DFT results

transition-state theory on r2SCAN+rVV10 predicts that the reaction SiH4(g) + Cl* → H* + SiH3Cl(g) (exchange with a surface group; the two bonds swap partners) at a surface Si atom on Cl-covered Si(001)-2×1, with one Ge atom just under the site (2.36 nm² cell) (remark: not checked against measurements) has a log10 of the number of barrier crossings per second per free site from the gas at 1 Torr, 400 °C of -8.4, a log10 of the number of barrier crossings per second per free site from the gas at 1 Torr, 600 °C of -5.8, a log10 of the number of barrier crossings per second per free site from the gas at 1 Torr, 800 °C of -4.1 and a log10 of the number of barrier crossings per second per free site from the gas at 1 Torr, 1000 °C of -2.9.
transition-state theory on HSE06-D3(BJ)//r2SCAN+rVV10 with a CCSD(T) cluster correction gives the etch step (*O)3Si(OH) + HF(g) → (*O)3SiF + H2O(g) (HF replacing OH, with a neighbouring group of the surface as the proton's relay) on α-quartz SiO2(10-10) with 7.6 vicinal silanols per nm² (1.31 nm² surface cell) (remark: r2SCAN+rVV10 missed its lab check on barriers; a higher saddle may lie on the way) a decadic logarithm of the barrier-crossing frequency per vacant site in s⁻¹ from the gas at 1 Torr and 25 °C of -17.4, a decadic logarithm of the barrier-crossing frequency per vacant site in s⁻¹ from the gas at 1 Torr and 250 °C of -9.0, a decadic logarithm of the barrier-crossing frequency per vacant site in s⁻¹ from the gas at 1 Torr and 600 °C of -4.5, a log₁₀[k(25 °C)/s⁻¹] for reaction from the adsorbed complex of -16.8, a log₁₀[k(250 °C)/s⁻¹] for reaction from the adsorbed complex of -4.3 and a log₁₀[k(600 °C)/s⁻¹] for reaction from the adsorbed complex of 2.4.
transition-state theory on RPBE//r2SCAN+rVV10 gives the etch step (*Si)2(*SiF)SiF + H2O(g) → (*Si)2(*SiF)Si(OH) + HF(g) (H2O replacing F) on Si(100)-2×1 with the dangling bond of every dimer atom saturated by one F (1.18 nm² surface cell) (remark: r2SCAN+rVV10 missed its lab check on barriers) a decadic logarithm of the barrier-crossing frequency per vacant site in s⁻¹ from the gas at 1 Torr and 25 °C of -15.5, a decadic logarithm of the barrier-crossing frequency per vacant site in s⁻¹ from the gas at 1 Torr and 250 °C of -7.9 and a decadic logarithm of the barrier-crossing frequency per vacant site in s⁻¹ from the gas at 1 Torr and 600 °C of -3.7.
transition-state theory on HSE06-D3(BJ)//r2SCAN+rVV10 gives the reaction PH3(g) → PH2* + H* (dissociative adsorption) at the two atoms of one dimer (bare Ge and bare Ge) on clean strained Ge(001)-(2×1), ε<sub>∥</sub> = +1.5% (2.64 nm² surface cell) (remark: r2SCAN+rVV10 missed its lab check on barriers) a log10 of the number of barrier crossings per second per free site from the gas at 1 Torr, 300 °C of 3.6, a log10 of the number of barrier crossings per second per free site from the gas at 1 Torr, 400 °C of 3.4, a log10 of the number of barrier crossings per second per free site from the gas at 1 Torr, 500 °C of 3.3, a lg(k/s⁻¹), adsorbed state → TS, at 300 °C of 4.9, a lg(k/s⁻¹), adsorbed state → TS, at 400 °C of 6.0 and a lg(k/s⁻¹), adsorbed state → TS, at 500 °C of 6.8.
transition-state theory on HSE06-D3(BJ)//r2SCAN+rVV10 predicts that the etch step (*N)SiF3 + HCl(g) → *NH + SiClF3(g) (HCl breaking the last Si-N back bond; once the site has reacted with 2 HF) on amorphous Si<sub>3</sub>N<sub>4</sub> functionalized with NH<sub>2</sub> (4.3/nm²) and NH (4.3/nm²) (at the Si atom initially coordinated to three F at 1.58, 1.58 and 1.58 Å and one N at 1.67 Å, breaking the 1.67 Å bond, 1.16 nm² supercell) (remark: r2SCAN+rVV10 missed its lab check on barriers; its edge-sharing tetrahedra may be unusually reactive; one patch of a glass that a learned potential made; one site of one small amorphous model; the surface is metastable, as it has a lower form) has a decadic logarithm of the barrier-crossing frequency per vacant site in s⁻¹ from the gas at 1 Torr and 25 °C of -6.7, a decadic logarithm of the barrier-crossing frequency per vacant site in s⁻¹ from the gas at 1 Torr and 250 °C of -3.1, a decadic logarithm of the barrier-crossing frequency per vacant site in s⁻¹ from the gas at 1 Torr and 600 °C of -1.0, a log₁₀[k(25 °C)/s⁻¹] for reaction from the adsorbed complex of -1.5, a log₁₀[k(250 °C)/s⁻¹] for reaction from the adsorbed complex of 3.8 and a log₁₀[k(600 °C)/s⁻¹] for reaction from the adsorbed complex of 6.6.
transition-state theory on RPBE//r2SCAN+rVV10 gives the etch step F2(g) → F (near the surface, with no covalent bond to it) + F (on its neighbour Si), with the surface's C-Si parted (the first reaction of F2 near the C-Si back bond of (*Si)3CF) on 4H-SiC(000-1), with one F on each top C atom (0.98 nm² cell) (remark: r2SCAN+rVV10 missed its lab check on barriers; another bond may react more easily; on the hexagonally stacked one of this polytype's two terraces) a common logarithm of the reaction frequency per free site in s⁻¹ at 25 °C, gas supplied at 1 Torr of -26.2, a common logarithm of the reaction frequency per free site in s⁻¹ at 250 °C, gas supplied at 1 Torr of -13.9 and a common logarithm of the reaction frequency per free site in s⁻¹ at 600 °C, gas supplied at 1 Torr of -7.2.